Calculated properties

| Compound | Symmetry | System | Method | Remark | ω_max(Γ) [cm^-1] |
|---|---|---|---|---|---|
| copper(III) fluoride | R-3c | -2.4% biaxial strain in the (10-10) plane | PET-OMAD-S+D3(BJ) (machine-learned potential) | without LO-TO splitting | 588 |
| MgCd3S2Se2 | R3m | - | MACE-MPA-0 (machine-learned potential) | without LO-TO splitting | 305 |
| Ag1 La1 Pt2 Zn2 | Cccm | - | PET-OMAD-S (machine-learned potential) | without LO-TO splitting | 262 |
| indium bismuthide | P4/nmm | - | PET-OMat-S (machine-learned potential) | without LO-TO splitting | 129 |
| Ba2 La1 O6 Ta1 | R-3 | - | r²SCAN | without LO-TO splitting | 785 |
| As3 Nb3 P1 Sb2 Ta3 | C2 | -2.25% biaxial strain in the (001) plane, other dimensions held | r²SCAN | without LO-TO splitting | 360 |
| Heusler NbRu₂Al | - | +1.6% uniaxial strain along [001], other dimensions held | HSE | without LO-TO splitting | 306 |
| Al1 In1 O3 | P6₃/mmc | - | PET-OMAD-S (machine-learned potential) | without LO-TO splitting | 748 |
| Cl4 Mg1 Na2 | Cmmm | - | GGA-PBEsol | without LO-TO splitting | 305 |
| Au1 Hf1 Nb1 Ta1 | F-43m | - | GGA-PBEsol | without LO-TO splitting | 202 |
| Ba2O | P4/nmm | - | optPBE-vdW | without LO-TO splitting | 317 |
| Fe3Ga | Immm | +1% uniaxial strain along [010] | PET-OMat-S (machine-learned potential) | without LO-TO splitting | 276 |